| Compound | Space group | System | Theory | Remark | Result |
|---|---|---|---|---|---|
| MoV4SSe9 | R3m | - | DFT-LDA | - | density of states within about 0.4 eV of the Fermi energy 0.395 states/eV per atom; DOS spin polarization near EF -24.46 %; largest local magnetic moment (spin contribution) 1.115 Bohr magnetons |
| AuCu6Sn5 | P-6m2 | - | GGA-PBEsol | - | density of states within about 0.4 eV of the Fermi energy 0.371 states/eV per atom |
| dimanganese boride (Mn2B) | I4/mcm | P at the B position (PB), 1/8 substitution | DFT-LDA | - | density of states within about 0.4 eV of the Fermi energy 1.051 states/eV per atom |
| Ba9SrCa2 | P4/mmm | neutral Ca-on-Ba antisite (CaBa) (site 1 of 4), 24 atoms/cell | r2SCAN meta-GGA | - | density of states within about 0.4 eV of the Fermi energy 1.449 states/eV per atom |
| LaC8 | P6/mmm | - | MS2 | - | density of states within about 0.4 eV of the Fermi energy 0.197 states/eV per atom |
| Cu3Al2Te6 | R3 | - | GAM | - | density of states within about 0.4 eV of the Fermi energy 0.539 states/eV per atom |
| Y3Cu | P4/mmm | Au substituting for Cu, 25% Au | r2SCAN+SOC | - | density of states within about 0.4 eV of the Fermi energy 1.276 states/eV per atom |
| Ti3FeN | Cmcm | - | HSE12 | - | density of states within about 0.4 eV of the Fermi energy 0.289 states/eV per atom |
| Ca2AuZn4Si3 | P-4m2 | Zr substituting for Ca, 1 in 8 | r2SCAN meta-GGA | - | density of states within about 0.4 eV of the Fermi energy 0.244 states/eV per atom |
| Ti3Pd5 | P4/mmm | - | vdW-DF2 | - | density of states within about 0.4 eV of the Fermi energy 0.840 states/eV per atom |
| Ti3Sn | Pm-3m | Bi at the Ti position (BiTi), 1/24 substitution | HSE12 | - | density of states within about 0.4 eV of the Fermi energy 0.718 states/eV per atom |
| La3Co3Sb | P63/m | Bi at the Sb position (BiSb), 1/4 substitution | HSE12s | doubtful: the cell isn't fully relaxed | density of states within about 0.4 eV of the Fermi energy 0.655 states/eV per atom; DOS spin polarization near EF 8.28 %; net spin magnetisation per cell 18.18 Bohr magnetons; largest local magnetic moment (spin contribution) 2.422 Bohr magnetons |